Computed values

TaN in P-62m, hexagonal, V impurity, element-rich limits at μ<sub>i</sub> = μ<sub>i</sub>(pure element) or where a vacancy formation energy reaches zero, other compounds neglected | optB86b-vdW on r2SCAN geometries (remark: the same calculation in r2SCAN missed its lab check; may not be converged with the cell's size; this route is in doubt) | equilibrium activation energy of diffusion by Ta vacancies, from its most stable site (Ta-rich) 6.71 eV | equilibrium activation energy of diffusion by Ta vacancies, from its most stable site (N-rich) 4.03 eV
Ta<sub>2</sub>N in P-31m, trigonal, Ga impurity, element-rich limits at μ<sub>i</sub> = μ<sub>i</sub>(pure element) or where a vacancy formation energy reaches zero, other compounds neglected | PBEsol on r2SCAN geometries (remark: the same calculation in r2SCAN missed its lab check) | equilibrium activation energy of diffusion by Ta vacancies, from its most stable site (Ta-rich) 6.05 eV | equilibrium activation energy of diffusion by Ta vacancies, from its most stable site (N-rich) 4.46 eV